Simulation summary

r2SCAN + transition-state theory with a kT/h prefactor predicts that a-SiO2/a-InGaZnO4 interface with a nearby oxygen vacancy (1.6 Å into the amorphous SiO2 from interface 1, total charge +1, reaction: H in the O vacancy → the vacancy + H on a nearby anion) (remark: one path at one site in one model; may include a change elsewhere in the stack; not checked against measurements) has a base-10 logarithm of the zero-point-corrected forward rate in s⁻¹ at 125 °C of -12.1, a base-10 logarithm of the zero-point-corrected forward rate in s⁻¹ at 400 °C of -1.6, a decadic logarithm of the ZPVE-corrected rate constant of the reverse reaction in s⁻¹ at 125 °C of -13.1 and a decadic logarithm of the ZPVE-corrected rate constant of the reverse reaction in s⁻¹ at 400 °C of -2.2.
r2SCAN + transition-state theory with a kT/h prefactor predicts that a Si dangling bond back-bonded to three O atoms near the interface of SiO2 on Si0.5Ge0.5(001) strained to Si (3.6 Å into the amorphous SiO2 from interface 2, total charge 0, reaction: Si• + H2O → Si-OH + H) (remark: one path at one site in one model; an end point may not be fully relaxed; the path dips below its start; not checked against measurements) has a base-10 logarithm of the zero-point-corrected forward rate in s⁻¹ at 125 °C of 10.7 and a base-10 logarithm of the zero-point-corrected forward rate in s⁻¹ at 400 °C of 11.8.
r2SCAN + transition-state theory with a kT/h prefactor predicts that a near-interface V_O at Si(001)/SiO2, interface model 2 (1.4 Å into the Si from interface 1, total charge 0, reaction: Si-Si + H2O → Si-OH + H-Si) (remark: one path at one site in one model; may include a change elsewhere in the stack; not checked against measurements) has a base-10 logarithm of the zero-point-corrected forward rate in s⁻¹ at 125 °C of -2.3, a base-10 logarithm of the zero-point-corrected forward rate in s⁻¹ at 400 °C of 4.2, a decadic logarithm of the ZPVE-corrected rate constant of the reverse reaction in s⁻¹ at 125 °C of -4.7 and a decadic logarithm of the ZPVE-corrected rate constant of the reverse reaction in s⁻¹ at 400 °C of 2.7.
HSE06 + transition-state theory with a kT/h prefactor predicts that O-vacancy defect near the interface between Si4O5N2 and Si(001) (0.3 Å into the amorphous Si4O5N2 from interface 1, total charge 0, reaction: Si-Si + HF → Si-F + H-Si) (remark: one path at one site in one model; the reactants have a lower arrangement; not checked against measurements) has a base-10 logarithm of the zero-point-corrected forward rate in s⁻¹ at 125 °C of 8.3 and a base-10 logarithm of the zero-point-corrected forward rate in s⁻¹ at 400 °C of 10.4.
r2SCAN + transition-state theory with a kT/h prefactor gives a-ZrO2/a-Al2O3 interface with a nearby oxygen vacancy (0.6 Å into the amorphous ZrO2 from interface 1, total charge +1, reaction: H in the O vacancy → the vacancy + H on a nearby anion) (remark: one path at one site in one model; not checked against measurements) a base-10 logarithm of the zero-point-corrected forward rate in s⁻¹ at 125 °C of -20.0, a base-10 logarithm of the zero-point-corrected forward rate in s⁻¹ at 400 °C of -6.3, a decadic logarithm of the ZPVE-corrected rate constant of the reverse reaction in s⁻¹ at 125 °C of 7.5 and a decadic logarithm of the ZPVE-corrected rate constant of the reverse reaction in s⁻¹ at 400 °C of 10.0.
r2SCAN + transition-state theory with a kT/h prefactor predicts that an undercoordinated Si atom (two bonds to O, one to Si, one dangling) near the boundary between SiO2 and the (110) surface of Si0.75Ge0.25 strained to a Si substrate (1.4 Å into the amorphous SiO2 from interface 1, total charge +1, reaction: Si-H + H on an anion → bare Si + H2) (remark: one path at one site in one model; the same calculation in HSE06 missed its lab check) has a base-10 logarithm of the zero-point-corrected forward rate in s⁻¹ at 125 °C of 10.6, a base-10 logarithm of the zero-point-corrected forward rate in s⁻¹ at 400 °C of 11.8, a decadic logarithm of the ZPVE-corrected rate constant of the reverse reaction in s⁻¹ at 125 °C of 9.2 and a decadic logarithm of the ZPVE-corrected rate constant of the reverse reaction in s⁻¹ at 400 °C of 11.0.
HSE06 + transition-state theory with a kT/h prefactor gives near-interface regular Hf–O bond, a-HfO2 on a-InGaZn4O7 (1.7 Å into the amorphous HfO2 from interface 2, total charge 0, reaction: Hf-O + H2 → Hf-H + H-O) (remark: one path at one site in one model; not checked against measurements) a base-10 logarithm of the zero-point-corrected forward rate in s⁻¹ at 125 °C of 9.2, a base-10 logarithm of the zero-point-corrected forward rate in s⁻¹ at 400 °C of 11.0, a decadic logarithm of the ZPVE-corrected rate constant of the reverse reaction in s⁻¹ at 125 °C of 6.4 and a decadic logarithm of the ZPVE-corrected rate constant of the reverse reaction in s⁻¹ at 400 °C of 9.3.
HSE06+D3(BJ) + transition-state theory with a kT/h prefactor predicts that a near-interface oxygen vacancy in the a-Al2O3/SnO(001) stack (1.1 Å into the amorphous Al2O3 from interface 1, total charge +1, reaction: H in the O vacancy → the vacancy + H on a nearby anion) (remark: one path at one site in one model; not checked against measurements) has a base-10 logarithm of the zero-point-corrected forward rate in s⁻¹ at 125 °C of -12.3, a base-10 logarithm of the zero-point-corrected forward rate in s⁻¹ at 400 °C of -1.7, a decadic logarithm of the ZPVE-corrected rate constant of the reverse reaction in s⁻¹ at 125 °C of -5.2 and a decadic logarithm of the ZPVE-corrected rate constant of the reverse reaction in s⁻¹ at 400 °C of 2.4.
r2SCAN + transition-state theory with a kT/h prefactor gives a Si dangling bond with two C back-bonds and one N back-bond near the nitridated SiO2/4H-SiC(11-20) interface (0.6 Å into the 4H-SiC from interface 2, total charge 0, reaction: Si-H + H2O → Si-OH + H2) (remark: one path at one site in one model; an end point may not be fully relaxed; not checked against measurements) a base-10 logarithm of the zero-point-corrected forward rate in s⁻¹ at 125 °C of 8.3, a base-10 logarithm of the zero-point-corrected forward rate in s⁻¹ at 400 °C of 10.4, a decadic logarithm of the ZPVE-corrected rate constant of the reverse reaction in s⁻¹ at 125 °C of -19.8 and a decadic logarithm of the ZPVE-corrected rate constant of the reverse reaction in s⁻¹ at 400 °C of -6.2.
r2SCAN + transition-state theory with a kT/h prefactor gives Si dangling bond back-bonded to two Si and one O near the interface of the HfO2/SiO2/Si(001) stack (0.6 Å into the Si from interface 1, the upper (001) face of Si against SiO2, total charge 0, reaction: Si• + HCl → Si-Cl + H) (remark: one path at one site in one model; the released atom ends up bonded, not free; not checked against measurements) a base-10 logarithm of the zero-point-corrected forward rate in s⁻¹ at 125 °C of 9.2 and a base-10 logarithm of the zero-point-corrected forward rate in s⁻¹ at 400 °C of 11.0.
HSE06 + transition-state theory with a kT/h prefactor predicts that an undercoordinated Ge site (one dangling bond, three bonds to Ge) near the interface of a nitrided GeO2 film with its Ge(001) substrate (0.9 Å into the Ge from interface 2, total charge 0, reaction: Ge• + H2 → Ge-H + H) (remark: one path at one site in one model; the released atom ends up bonded, not free; not checked against measurements) has a base-10 logarithm of the zero-point-corrected forward rate in s⁻¹ at 125 °C of -5.9, a base-10 logarithm of the zero-point-corrected forward rate in s⁻¹ at 400 °C of 2.0, a decadic logarithm of the ZPVE-corrected rate constant of the reverse reaction in s⁻¹ at 125 °C of 5.3 and a decadic logarithm of the ZPVE-corrected rate constant of the reverse reaction in s⁻¹ at 400 °C of 8.6.
r2SCAN + transition-state theory with a kT/h prefactor predicts that a-HfO2/a-In3GaZn2O8 interface with a nearby oxygen vacancy (0.0 Å into the amorphous HfO2 from interface 2, total charge +2, reaction: H in the O vacancy + H on a nearby anion → the vacancy + H2) (remark: one path at one site in one model; the reactants have a lower arrangement; not checked against measurements) has a base-10 logarithm of the zero-point-corrected forward rate in s⁻¹ at 125 °C of 10.3 and a base-10 logarithm of the zero-point-corrected forward rate in s⁻¹ at 400 °C of 11.6.